Computed values

Ge4 La1 Li1 Zn4 (space group P4mm), -1.5% strain applied along the [110] axis
functional: TPSS
density of states within about 0.2 eV of the Fermi level: 0.180 states/eV per atom

Bi2 Mg1 Zr1 (space group R-3m)
functional: r²SCAN
density of states within about 0.2 eV of the Fermi level: 0.338 states/eV per atom
mean Fermi velocity: 5.302 10⁵ m/s